Computed values

At the r2SCAN level, Cd₃MgO₈Sn₂ (Pm) shows a ΔH_mix relative to Cd₂SnO₄ (Pbam) and Mg₂SnO₄ (Pbam) of 18.41 meV atom⁻¹.